At the PBE0-D3(BJ) on r2SCAN+rVV10 geometries level, the reaction Si-O + CH3OH → Si-OCH3 + H-O of one molecule with one Si-O bond in methylated silica glass (SiCOH) with three Si atoms for every two methyl groups (simulation cell Si₂₇C₁₈O₄₅H₅₄) (attack on Si bonded to 4 O, cleaving one typical 1.62 Å bond to O that bridges 2 Si at 139°) (remark: the glass is a bond-switching model) shows a calculated band gap at Γ of the host cell before the molecule is added of 7.97 eV, a calculated Γ–Γ gap of the periodic cell at the reactant-complex geometry of 7.18 eV, a calculated electronic gap of the cell at k = 0 in the transition state (TS) of 7.68 eV and a calculated zone-center band gap of the reacted supercell of 7.86 eV. At the HSE06 level, interstitial N in beta-Si3N4 (P63/m) (charge 0, spin 1/2, about Cs symmetry, nucleus: Si with 5 N at 1.74 to 1.83 Å, 1.83 Å from the atom with the most spin) (remark: the isotropic part lacks core polarization) shows a smallest-magnitude principal value of the ²⁹Si hyperfine tensor of 9.61 MHz, a ²⁹Si hyperfine parameter A2 (principal values ordered by magnitude) of 9.97 MHz and a ²⁹Si principal hyperfine coupling constant of largest magnitude of 12.3 MHz. At the HSE06 level, an O atom (bonded to 1 H at 1.01 Å and 2 Si at 1.76 to 1.77 Å; 3.2 Å from the defect's centre; 0.9 Å into the amorphous SiO2 from the interface at the Si face (0001) of 4H-SiC) at a regular C-C bond (charge +2; 1.2 Å into the 4H-SiC from the interface at the Si face (0001) of 4H-SiC) in a stack of SiO₂/4H-SiC stack with (0001) and (000-1) interfaces (model 4) (remark: one small model of the interface; a bond of the stack has broken) shows a q_O (IAO, ground state) of -0.75 e. According to PBEsol, the band of the C-H stretch of CH2 bonded to C and N (the lower in wavenumber of 2 such; one mode per cell) at the reacting site after the step O-H* + O-Hf(NEtMe)3* → (O)2Hf(NEtMe)2* + HNEtMe (earlier: Hf(NEtMe)4 binds at O-H and loses NEtMe as HNEtMe) on amorphous SiO2 with 4.1 OH per nm² (1.5 nm² cell) (remark: one small patch, and a learned potential made the glass; the product may have lower forms) has an average length of the stretching bonds of 1.113 Å. According to r2SCAN+rVV10 + transition-state theory with a kT/h prefactor, a vacant O site near the amorphous HfO₂/monolayer MoS₂ interface (1.1 Å into the amorphous HfO2 from interface 1, total charge +2, reaction: H in the O vacancy + H on a nearby anion → the vacancy + H2) (remark: one path at one site in one model; may include a change elsewhere in the stack; not checked against measurements) has a log10 k_−1 (k_−1 in s⁻¹, reverse step, ZPE-corrected) at 125 °C of -0.4 and a log10 k_−1 (k_−1 in s⁻¹, reverse step, ZPE-corrected) at 400 °C of 5.2. According to r2SCAN, interstitial O at the asymmetric 22° grain boundary (10 -9 -1 7)/(5 -11 6 7) in hcp Ru (site ranked 40 of 136 from the most stable by a learned potential, 0.84 solute atoms per nm²) (remark: not checked against measurements) has a ΔE_seg (reference: solute at its most stable site in bulk Ru, negative = favourable) of -1.73 eV. According to B2GP-PLYP-D3(BJ)//ωB97X-D3(BJ), the gas-phase dissociative electron attachment e⁻ + SiMe(OH) → Si(OH) + CH3⁻ (remark: not checked against measurements) has a thermochemical threshold at 0 K of 3.12 eV. According to PBEsol on rescaled r2SCAN geometries, a suspended (100)-oriented film, 1.9 nm in thickness, of RuSi (ruthenium monosilicide) (No. 221) (13 atomic layers, symmetric Si termination) has a Fermi-level DOS per atom of 0.405 states/(eV atom). According to PBEsol, ScCuSi (No. 189) (DFT-r2SCAN optimised crystal structure) has a ⟨vF⟩ of 4.08 ×10⁵ m/s. According to rev-vdW-DF2, the band of the scissor of NH2 bonded to Al (4 modes per cell) at the reacting site after the step N-H* + HfCl4 → N-HfCl3* + HCl on AlN(101̄0) slab with a single H adsorbed on every top-layer N and a single NH₂ on every top-layer Al (slab model with a cell area of 0.9 nm²) (remark: not checked against measurements; the product may have lower forms) has an IR intensity per cell from the dynamic dipole normal to the surface of 32 km/mol. At the r2SCAN-D4/SMD//B3LYP-D4 with no outer waters level, the aqueous conversion of [Sb(C6H4O2)(OH)(H2O)] (seesaw, singlet, ligand bound by 2 phenolic O) to [Sb(C6H4O2)(OH)] (trigonal pyramidal, singlet, ligand bound by 2 phenolic O) (balanced by liquid water; ligand, in any protonation state: catecholate) (remark: not checked against measurements) shows a standard-state Gibbs free energy change (25 °C) of -0.7 kJ/mol. According to PBE0-D3(BJ)/SMD//B3LYP-D4 with 12 explicit outer waters, the aqueous-phase conversion of [Si(OH)₃(H₂O)₂]⁺ to [Si(OH)₄] with release of H₂O and H⁺ (remark: the same calculation in ωB97M-V/SMD missed its lab check; the method's mean absolute error on like measurements is 2.2 log units) has an acidity constant pK_a at 25 °C of -8.8. At the HSE06 on r2SCAN geometries level, an O atom (bonded to 1 In and 2 Ga; 2.88 Å from the defect) at interstitial H (charge -1; as H on metal; nearest metals Ga at 1.9 Å, In at 1.9 Å, Ga at 3.2 Å, Ga at 3.2 Å and Ga at 3.4 Å) in InGaZnO₄ (amorphous) (remark: such values missed their lab check; a learned potential made the glass; usually not the lowest form at this charge; includes a lasting rearrangement of the glass) shows a nuclear quadrupole coupling constant C_Q of ¹⁷O of 6.14 MHz. According to LC-ωPBE-D3(BJ)/SMD//B3LYP-D4, the aqueous oxidation of the Si-H bond of SiH2F-H by peracetic acid (3 further explicit waters, etchant at 1 mol/L, multistep oxidation) (remark: this method missed its lab check; the change with temperature is unreliable) has a log10 of the reaction rate per bond in 1/s from the Eyring equation at 80 °C with 1 M etchant of -3.6. At the HSE06 level, the Alᵢ defect in GaP (gallium monophosphide) (remark: a lower state may be missing; the guest may have taken a host atom's site; this method missed its lab check) shows a (3+/1+) transition level above the valence band of 0.64 eV and a (3+/1+) transition level below the conduction band of 1.62 eV. According to r2SCAN, interstitial O in amorphous In-Ga-Zn oxide (In:Ga:Zn = 10:1:1) (at a site where it rests at charge 0 as a peroxide ion, with O bonded to In at 2.23 Å, In at 2.25 Å, and O bonded to Zn at 1.97 Å, In at 2.26 Å, In at 2.41 Å) (remark: a learned potential made the glass; not checked against measurements, and a related check on crystals missed; a single hole may be bound too weakly; one site in one model) has a (0/1-) acceptor level below the conduction band of 0.25 eV, a (1-/2-) double acceptor level below the conduction band of 0.31 eV, an acceptor ionization energy (0/1-) of 0.78 eV and a (1-/2-) double acceptor level above the valence band of 0.72 eV.